First-principles data

amorphous oxide of indium, gallium and zinc, metal atomic ratio 1:2:1 by DFT (r2SCAN) (remark: a learned potential made the glass) → mean In-O bond distance 2.180 Å, mean Ga-O bond distance 1.894 Å, mean Zn-O bond distance 2.015 Å, mean coordination number (CN) of In 5.54, mean coordination number (CN) of Ga 4.38, mean coordination number (CN) of Zn 4.24
solid In2(dmap)2(Me)4, molecular crystal, space group P21/c, 4 formula units per primitive cell, an ordered model of a disordered crystal by rev-vdW-DF2 → mean In–O bond distance 2.234 Å, mean In–C bond distance 2.180 Å, mean In–N bond distance 2.593 Å, minimum intermolecular C–H distance 2.66 Å, closest intermolecular H···H contact 2.13 Å, closest intermolecular C···C contact 3.69 Å
solid In2(mmp)2(Me)4, molecular crystal, space group P21/c, 2 formula units per primitive cell by rev-vdW-DF2 → mean In–O bond distance 2.215 Å, mean In–C bond distance 2.171 Å, closest intermolecular H···H contact 2.20 Å, minimum intermolecular C–H distance 2.85 Å, minimum intermolecular O–H distance 2.78 Å, minimum intermolecular In–C distance 4.18 Å